Computed values

1. C12H8AgN5O3 (C2, #5): r2SCAN+D3(BJ) directionally averaged hole effective mass (harmonic mean) 4.004 m₀
2. C6H6N2O2 (Pna2_1, #33): r2SCAN+D3(BJ)-ATM directionally averaged hole effective mass (harmonic mean) 5.337 m₀